Compound	System	Method	Remark	Result
amorphous phase of InGaZnO4 (3 K/ps quench)	O atom (neighbours Ga at 1.87 Å (which has 5 O), Ga at 1.89 Å (4 O), Zn at 2.00 Å (4 O), In at 2.24 Å (6 O)), defect-free, quenched sample 8	r2SCAN	not checked against measurements; a learned potential made the glass	initial-state O 1s core-level shift (CLS) from the mean O binding energy in the defect-free film 0.64 eV
[Sr(C2H4O7P2)(H2O)5]²⁻ dissolved in water	distorted square antiprismatic, singlet, ligand bound by 1 alcohol OH and 2 phosphoryl O, protonated at coordinated alcohol O; ligand, in any protonation state: 1-hydroxyethane-1,1-diphosphonate	B3LYP-D4/C-PCM with no outer waters	-	highest harmonic vibrational frequency 3848 cm^-1
H-terminated Ge(111) (one H per surface Ge atom)	etch step (*Ge)SiI3 + I2(g) → *GeI + SiI4(g) (I2 breaking the last Si-Ge back bond), 1.25 nm² cell	transition-state theory on r2SCAN+rVV10	this method missed its lab check on barriers; a lower path may exist	log10 of the rate of passage through the TS in s⁻¹ per free site from the gas-phase reactant at 1 Torr and 25 °C -18.9; log10 of the rate of passage through the TS in s⁻¹ per free site from the gas-phase reactant at 1 Torr and 250 °C -10.0; log10 of the rate of passage through the TS in s⁻¹ per free site from the gas-phase reactant at 1 Torr and 600 °C -5.1; log10 of the elementary-step rate constant in s⁻¹ from the adsorbed state at T = 25 °C -16.1; log10 of the elementary-step rate constant in s⁻¹ from the adsorbed state at T = 250 °C -3.8; log10 of the elementary-step rate constant in s⁻¹ from the adsorbed state at T = 600 °C 2.7
Cu(CF3C(O)CC(CF3)O)(hfac) adsorbed on Cu(111)	hfac: hexafluoroacetylacetonate	rev-vdW-DF2	-	shortest Cu_ads–Cu_surf distance 2.41 Å; nearest surface Cu distance from adsorbate O 1.98 Å; nearest surface Cu distance from adsorbate C 2.11 Å; max. Cu-O bond length (adsorbate) 2.06 Å; max. O-C bond length (adsorbate) 1.27 Å; longest C-C bond length in the adsorbate 1.55 Å
amorphous Si3N4 film surface with NH2 and NH site densities of 4.3 and 4.3 nm⁻², respectively	reaction GeH4 → GeH3* + H* (with the H going to the surface's N, opening one of the surface's Si-N bonds), 1.16 nm² cell, gas at 10 Pa	transition-state theory on r2SCAN+rVV10	this method missed its lab check on sticking probabilities; its edge-sharing tetrahedra may be unusually reactive; one patch of a glass that a learned potential made; the product can fall back, so it assumes a further step that takes 1 s; the slab has a lower form	log10 of the net rate per site in s⁻¹ at 150 °C, for this reaction in the absence of competing ones -12.7; log10 of the net rate per site in s⁻¹ at 250 °C, for this reaction in the absence of competing ones -12.3; log10 of the net rate per site in s⁻¹ at 350 °C, for this reaction in the absence of competing ones -12.1; log10 of the net rate per site in s⁻¹ at 450 °C, for this reaction in the absence of competing ones -11.9
the aqueous half-reaction [MoO2(OH)(H2O)3]⁺ + e⁻ ⇌ [MoO(OH)3(H2O)] + H2O	-	r2SCAN-D4/SMD//B3LYP-D4 with 12 explicit outer waters	the method's mean absolute error on like measurements is 0.30 V	standard potential E° vs. SHE -0.22 V
bare monoclinic WO3(001)	ordered monolayer of the sulfonic acid C8H18O3S (R-SO3H → RSO3* + H*, R = octyl, H* on a surface anion), 1.84 molecules per nm², 1 per cell	BEEF-vdW on rev-vdW-DF2 geometries	not checked against measurements; protons moved, so the layer isn't quite the equation's product	monolayer formation energy per molecule from the uncoated substrate and the vapor (negative values favorable) -1.34 eV
elementary step cyclo[C(CH3)CH2CH2CH2CH]* → cyclo[C(CH3)CH2CH2CHCH]* + H* on the Ru(0001) surface	-	rev-vdW-DF2	-	carbon-hydrogen distance in the activated complex (bond being broken) 1.49 Å; absolute value of the transition-state imaginary frequency, frozen slab 842 cm^-1; q_ads(TS), net Bader charge -0.30 e; ZPE correction to the forward barrier -0.13 eV